Simulation summary

When the point defect I_Se in antimonselite (Sb2Se3) (on the 4c site with 3 Sb neighbours at a mean 2.76 Å) is calculated with r2SCAN+rVV10, the closest iodine–antimony distance, charge state -1 is 3.11 angstrom and the displacement of I from the lattice site in charge state -1 is 0.25 angstrom.